Calculated properties

intermetallic Au2AgZn (space group P4/mmm); DFT-PBEsol; resistivity at 300 K: 4.8 μΩ cm
ordered NbW0.5Mo0.5C2 (space group P3m1); DFT (r2SCAN); resistivity at 300 K: 34.7 μΩ cm
Hf2TaV3N6 (space group R32); DFT (r2SCAN); resistivity at 300 K: 82.3 μΩ cm
CoIr2Si6 (cobalt iridium silicide) (space group P-3m1); DFT (r2SCAN); resistivity at 300 K: 24.3 μΩ cm
PtCoSi (platinum cobalt silicide) (space group P4/nmm); DFT (r2SCAN); resistivity at 300 K: 24.5 μΩ cm
Mo2AuC (molybdenum gold carbide) (space group R3m); DFT (r2SCAN); resistivity at 300 K: 54.8 μΩ cm
zirconium disilicide (ZrSi2) (space group P6_422); DFT-PBEsol; resistivity at 300 K: 26.2 μΩ cm [experiment: ZrSi2 (Cmcm): resistivity = 35 μΩ cm]
PtIrGeSi (space group Pmn2_1); DFT-PBEsol; resistivity at 300 K: 22.8 μΩ cm
VMoP2 (vanadium molybdenum phosphide) (space group Pmm2), superlattice with 1/1 periodicity; DFT-PBEsol; resistivity at 300 K: 16.4 μΩ cm
LiRh6Si4 (lithium rhodium silicide) (space group P-6m2); DFT (r2SCAN); resistivity at 300 K: 28.7 μΩ cm
TaTiV2N4 (tantalum titanium vanadium nitride) (space group Pmm2); DFT (r2SCAN); resistivity at 300 K: 49.2 μΩ cm
CuZnGa (space group P-62m); DFT-PBEsol; resistivity at 300 K: 11.8 μΩ cm
δ′-niobium(III) nitride (space group P6_3/mmc), [0001] axis strained by +1.6%, remaining dimensions unchanged; DFT (r2SCAN); resistivity at 300 K: 20.9 μΩ cm [experiment: unstrained NbN (phase not stated): resistivity = 78 μΩ cm]
Sc4O (scandium oxide) (space group Pm-3m); DFT-PBEsol (remark: doubtful); resistivity at 300 K: 75.7 μΩ cm
intermetallic Cu6MgAl (space group P-6m2); DFT (r2SCAN); resistivity at 300 K: 5.3 μΩ cm
TiTaV2Ge2 (titanium tantalum vanadium germanide) (space group P4mm); DFT-PBEsol; resistivity at 300 K: 24.0 μΩ cm
Lu2ZrN3 (lutetium zirconium nitride) (space group P-3m1); DFT-PBEsol; resistivity at 300 K: 17.7 μΩ cm
Ta2ZrSiC2 (space group P6_3mc); DFT (r2SCAN); resistivity at 300 K: 19.6 μΩ cm
V4C2AsSe (space group P-6m2); DFT-PBEsol; resistivity at 300 K: 36.1 μΩ cm
TiMoN2 (titanium molybdenum nitride) (space group P-6), lattice parameters set to ZrMoN2 values; DFT-PBEsol (remark: doubtful); resistivity at 300 K: 44.5 μΩ cm
intermetallic PdAu2Zn (space group P4mm); DFT-PBEsol; resistivity at 300 K: 4.8 μΩ cm
intermetallic W5Mo (space group P4/mmm); DFT-PBEsol; resistivity at 300 K: 5.5 μΩ cm
V6CN5 (space group Amm2), lattice parameters set to Ta6CN5 values; DFT (r2SCAN); resistivity at 300 K: 49.3 μΩ cm
intermetallic W2RuAl3 (space group P6_3/mmc); DFT (r2SCAN); resistivity at 300 K: 35.5 μΩ cm